Formula & Theory & Minimum segregation energy [eV] & Volume change per solute atom [Å³] \\
\hline
La impurity in Pt at T = 900 K & r2SCAN & -2.951 & 13.431 \\
O impurity in Co at T = 750 K & r2SCAN & -1.399 & 9.694 \\